formula  theory  remark  result
P6/mmm LaCu2(10-11) on Fm-3m YP(100)  r²SCAN+rVV10  -  work of separation W_sep 1.66 J/m²; minimum distance across the interface d_min 2.25 Å; CPD -1.15 eV
orthorhombic TiSi(001) grown on zinc-blende BeTe(110)  r²SCAN+rVV10  this method failed a lab check: work of separation  work of separation W_sep 0.65 J/m²